an N dangling bond (backed by two Si) with added Cl near the interface of nitrided SiO2 on Si(001) (2.0 Å from interface 2 on the amorphous SiO2 side) was studied in HISS (remark: one site in one model; shallow levels aren't counted; a lower structure may be missing), where its stable charge across the gap of Si equals 0.00 e.
Within TASK, a Si dangling bond (backed by three Si, a model of the Pb1 centre) with As in place of the Si near the interface of Si4O5N2 on Si(001) (Si side of interface 2, d = 1.1 Å) (remark: one site in one model; shallow levels aren't counted) is found to have a stable charge across the gap of Si of 0.00 e.
Within r2SCAN, a regular Hf atom (as a self-trapping site) near the interface of HfO2/SiO2 on Si(001) (d = 2.8 Å on the amorphous HfO2 side of interface 3 (second SiO2/HfO2 interface), coordinated by 5 O) (remark: one site in one model; shallow levels aren't counted) is found to have a stable charge across the gap of Si of 0.00 e.